According to DFT (r2SCAN), Pd5SnSi [P4/mmm] has a second-order elastic constant C11 of 240 GPa, a second-order elastic constant C12 of 162 GPa, a second-order elastic constant C13 of 122 GPa, a second-order elastic constant C33 of 260 GPa, a second-order elastic constant C44 of 67.8 GPa and a second-order elastic constant C66 of 99.2 GPa.
According to DFT (r2SCAN), PdGeTe [P213] has a second-order elastic constant C11 of 180 GPa, a second-order elastic constant C12 of 54.1 GPa and a second-order elastic constant C44 of 32.5 GPa.
According to r2SCAN+rVV10, C8H10N14O4 [P-1] has a second-order elastic constant C11 of 41.5 GPa, a second-order elastic constant C12 of 11.1 GPa, a second-order elastic constant C13 of 4.2 GPa, a second-order elastic constant C22 of 19.7 GPa, a second-order elastic constant C23 of 14.2 GPa and a second-order elastic constant C33 of 56.2 GPa.
According to DFT (r2SCAN), weberite-type Pr3NbO7 has a second-order elastic constant C11 of 274 GPa, a second-order elastic constant C12 of 98.0 GPa, a second-order elastic constant C13 of 124 GPa, a second-order elastic constant C22 of 186 GPa, a second-order elastic constant C23 of 50.8 GPa and a second-order elastic constant C33 of 267 GPa.
According to DFT (r2SCAN), Sc5ZrAu4 [P4/mmm] has a second-order elastic constant C11 of 146 GPa, a second-order elastic constant C12 of 79.2 GPa, a second-order elastic constant C13 of 80.0 GPa, a second-order elastic constant C33 of 130 GPa, a second-order elastic constant C44 of 53.0 GPa and a second-order elastic constant C66 of 46.6 GPa.
At the DFT (r2SCAN) level, HfSnO4 [I41/a] (remark: elastically unstable) shows a second-order elastic constant C16 of 52.1 GPa.
At the DFT (r2SCAN) level, Sc2Fe3Ir [P63/mmc] shows a second-order elastic constant C11 of 226 GPa, a second-order elastic constant C12 of 82.9 GPa, a second-order elastic constant C13 of 69.8 GPa, a second-order elastic constant C33 of 255 GPa and a second-order elastic constant C44 of 69.0 GPa.
According to DFT (r2SCAN), WNi2Zn [P4/mmm] has a second-order elastic constant C11 of 381 GPa, a second-order elastic constant C12 of 112 GPa, a second-order elastic constant C13 of 175 GPa, a second-order elastic constant C33 of 261 GPa, a second-order elastic constant C44 of 145 GPa and a second-order elastic constant C66 of 59.0 GPa.
According to DFT (r2SCAN), La4FeOS6 [Cm] has a second-order elastic constant C44 of 15.6 GPa, a second-order elastic constant C55 of 19.9 GPa, a second-order elastic constant C66 of 24.4 GPa, a second-order elastic constant C15 of -0.5 GPa, a second-order elastic constant C25 of -0.9 GPa and a second-order elastic constant C35 of 0.8 GPa.
At the DFT (r2SCAN) level, Ba2Sc2O5 [Pbam] shows a second-order elastic constant C11 of 183 GPa, a second-order elastic constant C12 of 51.5 GPa, a second-order elastic constant C13 of 82.1 GPa, a second-order elastic constant C22 of 169 GPa, a second-order elastic constant C23 of 102 GPa and a second-order elastic constant C33 of 156 GPa.
At the DFT (r2SCAN) level, LaAg3Al2 [Cmmm] shows a second-order elastic constant C11 of 155 GPa, a second-order elastic constant C12 of 59.7 GPa, a second-order elastic constant C13 of 48.6 GPa, a second-order elastic constant C22 of 137 GPa, a second-order elastic constant C23 of 66.9 GPa and a second-order elastic constant C33 of 173 GPa.
According to DFT (r2SCAN), PdAg4Sn [C2/m] has a second-order elastic constant C46 of 3.9 GPa.